monoclinic Al6P3Sb2As in C2 by RPBE+D3 (remark: doubtful: it includes the strain energy of another functional's geometry) -> energy of mixing from Al2PSb and Al2PAs in the P-4m2 structure 4.765 meV/atom